First-principles data

| Formula | Symmetry | Case | Functional | Remark | Result |
|---|---|---|---|---|---|
| Ta3N5 | Cmcm | As on Ta's site, on the 8f site with 6 N neighbours at a mean 2.09 Å | hybrid DFT (HSE06) | this charge state isn't settled | nearest-neighbor As-N distance (charge state -2) 1.88 angstrom; off-centre displacement of the As atom at charge -2 0.18 angstrom |
| w-AlN | - | point defect As<sub>i</sub> | DFT (r2SCAN) | the guest may have taken a host atom's site; this charge state isn't settled | nearest-neighbor As-N distance (charge state +5) 1.75 angstrom |
| alpha-Si<sub>3</sub>N<sub>4</sub> | - | point defect As<sub>i</sub> | hybrid DFT (HSE06) | - | nearest-neighbor As-N distance (charge state +3) 1.97 angstrom; nearest-neighbor As-N distance (charge state +2) 1.96 angstrom; nearest-neighbor As-N distance (charge state +1) 1.99 angstrom; nearest-neighbor As-N distance (charge state 0) 1.99 angstrom; nearest-neighbor As-N distance (charge state -1) 2.02 angstrom; nearest-neighbor As-Si distance (charge state -2) 2.54 angstrom |
| Al<sub>7</sub>BN<sub>8</sub> | Cm, #8 | point defect As<sub>B</sub>, ordered alloy | DD-RSH-CAM | this charge state isn't settled | nearest-neighbor As-N distance (charge state -4) 1.97 angstrom; off-centre displacement of the As atom at charge -4 0.24 angstrom |